Simulation summary

HfZrTiNi2Pd2As4 (space group #6) by r2SCAN → ħω_p 0.80 eV, rms band velocity at the Fermi level 2.01 ×10⁵ m/s, λ × ρ0 166 ×10⁻¹⁶ Ω m², minimum plasma frequency 0.55 eV, largest principal value of ωp 1.02 eV, ρλ along the most favorable axis 103 ×10⁻¹⁶ Ω m²
Ti-V-Au compound Ti2VAu (space group #40) by r2SCAN → ħω_p 2.19 eV, rms band velocity at the Fermi level 2.19 ×10⁵ m/s, λ × ρ0 24.1 ×10⁻¹⁶ Ω m², minimum plasma frequency 1.55 eV, largest principal value of ωp 2.86 eV, ρλ along the most favorable axis 14.7 ×10⁻¹⁶ Ω m²
CaAu4Zn2Sn (space group R-3m) by r2SCAN → ħω_p 5.70 eV, rms band velocity at the Fermi level 8.13 ×10⁵ m/s, λ × ρ0 13.4 ×10⁻¹⁶ Ω m², minimum plasma frequency 4.01 eV, largest principal value of ωp 6.38 eV, ρλ along the most favorable axis 11.4 ×10⁻¹⁶ Ω m²
CsRb2ZnF6 (space group P21/c) by r2SCAN → ħω_p 0.91 eV, rms band velocity at the Fermi level 0.93 ×10⁵ m/s, λ × ρ0 57.9 ×10⁻¹⁶ Ω m², minimum plasma frequency 0.81 eV, largest principal value of ωp 0.99 eV, ρλ along the most favorable axis 51.1 ×10⁻¹⁶ Ω m²
Ba4IrAu (space group C2/c) by r2SCAN+rVV10 → ħω_p 2.10 eV, rms band velocity at the Fermi level 3.73 ×10⁵ m/s, λ × ρ0 43.8 ×10⁻¹⁶ Ω m², minimum plasma frequency 1.68 eV, largest principal value of ωp 2.36 eV, ρλ along the most favorable axis 35.7 ×10⁻¹⁶ Ω m²
La-Ir-Ag-Au compound La2IrAgAu (space group #129) by r2SCAN → ħω_p 3.82 eV, rms band velocity at the Fermi level 5.14 ×10⁵ m/s, λ × ρ0 18.7 ×10⁻¹⁶ Ω m², minimum plasma frequency 2.59 eV, largest principal value of ωp 4.30 eV, ρλ along the most favorable axis 15.2 ×10⁻¹⁶ Ω m²
Y-Sc-Al compound Y6ScAl2 (space group #12) by r2SCAN → ħω_p 1.71 eV, rms band velocity at the Fermi level 2.04 ×10⁵ m/s, λ × ρ0 38.2 ×10⁻¹⁶ Ω m², minimum plasma frequency 1.09 eV, largest principal value of ωp 2.35 eV, ρλ along the most favorable axis 22.7 ×10⁻¹⁶ Ω m²
MgZnGa2 (space group P4/mmm) by r2SCAN → ħω_p 10.48 eV, rms band velocity at the Fermi level 15.5 ×10⁵ m/s, λ × ρ0 7.13 ×10⁻¹⁶ Ω m², minimum plasma frequency 9.93 eV, largest principal value of ωp 10.75 eV, ρλ along the most favorable axis 6.81 ×10⁻¹⁶ Ω m²
cesium palladium gold bromide Cs2PdAuBr6 (space group #139) by r2SCAN+rVV10 → ħω_p 3.30 eV, rms band velocity at the Fermi level 9.03 ×10⁵ m/s, λ × ρ0 42.1 ×10⁻¹⁶ Ω m², minimum plasma frequency 1.55 eV, largest principal value of ωp 3.89 eV, ρλ along the most favorable axis 30.7 ×10⁻¹⁶ Ω m²
La-Ni-Sn compound LaNi2Sn2 (space group #139) by r2SCAN → ħω_p 4.53 eV, rms band velocity at the Fermi level 4.65 ×10⁵ m/s, λ × ρ0 12.4 ×10⁻¹⁶ Ω m², minimum plasma frequency 4.27 eV, largest principal value of ωp 5.01 eV, ρλ along the most favorable axis 10.8 ×10⁻¹⁶ Ω m²
Y6C2PSe3 (space group #12) by r2SCAN → ħω_p 3.01 eV, rms band velocity at the Fermi level 6.53 ×10⁵ m/s, λ × ρ0 36.3 ×10⁻¹⁶ Ω m², minimum plasma frequency 2.50 eV, largest principal value of ωp 3.42 eV, ρλ along the most favorable axis 29.0 ×10⁻¹⁶ Ω m²
Y-Au-Al compound YAu2Al2 (space group #129) by r2SCAN → ħω_p 5.53 eV, rms band velocity at the Fermi level 7.47 ×10⁵ m/s, λ × ρ0 12.6 ×10⁻¹⁶ Ω m², minimum plasma frequency 4.59 eV, largest principal value of ωp 5.94 eV, ρλ along the most favorable axis 10.9 ×10⁻¹⁶ Ω m²
Ba3CaPt2 (space group C2/m) by r2SCAN+rVV10 → ħω_p 2.01 eV, rms band velocity at the Fermi level 3.87 ×10⁵ m/s, λ × ρ0 49.6 ×10⁻¹⁶ Ω m², minimum plasma frequency 1.79 eV, largest principal value of ωp 2.14 eV, ρλ along the most favorable axis 44.3 ×10⁻¹⁶ Ω m²
Sr2Mg3ZnSn4 (space group P-4m2) by r2SCAN → ħω_p 4.24 eV, rms band velocity at the Fermi level 10.3 ×10⁵ m/s, λ × ρ0 34.0 ×10⁻¹⁶ Ω m², minimum plasma frequency 0.71 eV, largest principal value of ωp 5.17 eV, ρλ along the most favorable axis 23.3 ×10⁻¹⁶ Ω m²
Ca-Ir-Zn-Al compound Ca2Ir3ZnAl4 (space group #115) by r2SCAN → ħω_p 4.25 eV, rms band velocity at the Fermi level 5.34 ×10⁵ m/s, λ × ρ0 15.1 ×10⁻¹⁶ Ω m², minimum plasma frequency 3.29 eV, largest principal value of ωp 4.65 eV, ρλ along the most favorable axis 12.7 ×10⁻¹⁶ Ω m²
neodymium ytterbium selenide NdYbSe3 (space group #63) by r2SCAN+rVV10 → ħω_p 0.61 eV, rms band velocity at the Fermi level 1.32 ×10⁵ m/s, λ × ρ0 250 ×10⁻¹⁶ Ω m², minimum plasma frequency 0.46 eV, largest principal value of ωp 0.75 eV, ρλ along the most favorable axis 193 ×10⁻¹⁶ Ω m²
ScCoSi2 (space group Immm) by r2SCAN → ħω_p 2.99 eV, rms band velocity at the Fermi level 3.73 ×10⁵ m/s, λ × ρ0 22.0 ×10⁻¹⁶ Ω m², minimum plasma frequency 1.81 eV, largest principal value of ωp 4.44 eV, ρλ along the most favorable axis 10.6 ×10⁻¹⁶ Ω m²
Ti-Ta-W compound TiTaW6 (space group #123) by r2SCAN → ħω_p 6.88 eV, rms band velocity at the Fermi level 7.58 ×10⁵ m/s, λ × ρ0 8.65 ×10⁻¹⁶ Ω m², minimum plasma frequency 6.81 eV, largest principal value of ωp 7.01 eV, ρλ along the most favorable axis 8.61 ×10⁻¹⁶ Ω m²
Ti-V-Ni compound Ti2V2Ni (space group #139) by r2SCAN → ħω_p 3.21 eV, rms band velocity at the Fermi level 2.28 ×10⁵ m/s, λ × ρ0 12.1 ×10⁻¹⁶ Ω m², minimum plasma frequency 2.55 eV, largest principal value of ωp 3.49 eV, ρλ along the most favorable axis 10.0 ×10⁻¹⁶ Ω m²
Zr-Ir-In compound ZrIrIn (space group #62) by r2SCAN → ħω_p 2.85 eV, rms band velocity at the Fermi level 3.58 ×10⁵ m/s, λ × ρ0 22.9 ×10⁻¹⁶ Ω m², minimum plasma frequency 2.69 eV, largest principal value of ωp 3.10 eV, ρλ along the most favorable axis 21.0 ×10⁻¹⁶ Ω m²
Ti-Co-In compound Ti3Co2In (space group #123) by r2SCAN → ħω_p 2.36 eV, rms band velocity at the Fermi level 2.53 ×10⁵ m/s, λ × ρ0 24.2 ×10⁻¹⁶ Ω m², minimum plasma frequency 1.26 eV, largest principal value of ωp 2.75 eV, ρλ along the most favorable axis 18.6 ×10⁻¹⁶ Ω m²
lanthanum cobalt iridium arsenide La2CoIr3As4 (space group #115) by r2SCAN → ħω_p 2.41 eV, rms band velocity at the Fermi level 3.04 ×10⁵ m/s, λ × ρ0 29.6 ×10⁻¹⁶ Ω m², minimum plasma frequency 2.10 eV, largest principal value of ωp 2.55 eV, ρλ along the most favorable axis 27.4 ×10⁻¹⁶ Ω m²
hafnium zirconium germanide HfZrGe2 (space group #166) by r2SCAN → ħω_p 2.88 eV, rms band velocity at the Fermi level 5.50 ×10⁵ m/s, λ × ρ0 35.3 ×10⁻¹⁶ Ω m², minimum plasma frequency 2.86 eV, largest principal value of ωp 2.92 eV, ρλ along the most favorable axis 34.2 ×10⁻¹⁶ Ω m²
scandium hafnium iridium silicide ScHfIr4Si2 (space group #38) by r2SCAN → ħω_p 3.41 eV, rms band velocity at the Fermi level 3.63 ×10⁵ m/s, λ × ρ0 16.6 ×10⁻¹⁶ Ω m², minimum plasma frequency 2.56 eV, largest principal value of ωp 4.33 eV, ρλ along the most favorable axis 11.7 ×10⁻¹⁶ Ω m²
Ta-Pd compound Ta2Pd (space group #129) by r2SCAN → ħω_p 5.05 eV, rms band velocity at the Fermi level 4.48 ×10⁵ m/s, λ × ρ0 9.25 ×10⁻¹⁶ Ω m², minimum plasma frequency 3.90 eV, largest principal value of ωp 5.53 eV, ρλ along the most favorable axis 7.81 ×10⁻¹⁶ Ω m²
V-Ru-Ga compound VRu6Ga5 (space group #71) by r2SCAN → ħω_p 3.90 eV, rms band velocity at the Fermi level 3.42 ×10⁵ m/s, λ × ρ0 13.0 ×10⁻¹⁶ Ω m², minimum plasma frequency 3.02 eV, largest principal value of ωp 4.44 eV, ρλ along the most favorable axis 11.2 ×10⁻¹⁶ Ω m²
sodium hafnium telluride NaHf2Te4 (space group #10) by r2SCAN+rVV10 → ħω_p 3.00 eV, rms band velocity at the Fermi level 5.48 ×10⁵ m/s, λ × ρ0 30.6 ×10⁻¹⁶ Ω m², minimum plasma frequency 0.78 eV, largest principal value of ωp 3.71 eV, ρλ along the most favorable axis 19.8 ×10⁻¹⁶ Ω m²
barium rhodium germanide Ba2Rh3Ge (space group #166) by r2SCAN → ħω_p 3.82 eV, rms band velocity at the Fermi level 5.00 ×10⁵ m/s, λ × ρ0 18.7 ×10⁻¹⁶ Ω m², minimum plasma frequency 3.69 eV, largest principal value of ωp 4.07 eV, ρλ along the most favorable axis 17.9 ×10⁻¹⁶ Ω m²
Ca-Y-Rh-Pt compound CaYRhPt (space group #216) by r2SCAN → ħω_p 3.67 eV, rms band velocity at the Fermi level 5.03 ×10⁵ m/s, λ × ρ0 20.4 ×10⁻¹⁶ Ω m²
Mg-Rh compound Mg5Rh3 (space group #65) by r2SCAN → ħω_p 3.71 eV, rms band velocity at the Fermi level 6.14 ×10⁵ m/s, λ × ρ0 23.9 ×10⁻¹⁶ Ω m², minimum plasma frequency 2.87 eV, largest principal value of ωp 4.54 eV, ρλ along the most favorable axis 17.8 ×10⁻¹⁶ Ω m²
Sc-Ni-Pt-In compound Sc3NiPt2In3 (space group #189) by r2SCAN → ħω_p 3.89 eV, rms band velocity at the Fermi level 3.74 ×10⁵ m/s, λ × ρ0 13.9 ×10⁻¹⁶ Ω m², minimum plasma frequency 3.03 eV, largest principal value of ωp 5.20 eV, ρλ along the most favorable axis 8.31 ×10⁻¹⁶ Ω m²
Ca2RhAg (space group P4/mmm) by r2SCAN → ħω_p 4.22 eV, rms band velocity at the Fermi level 6.78 ×10⁵ m/s, λ × ρ0 19.9 ×10⁻¹⁶ Ω m², minimum plasma frequency 4.22 eV, largest principal value of ωp 4.23 eV, ρλ along the most favorable axis 19.0 ×10⁻¹⁶ Ω m²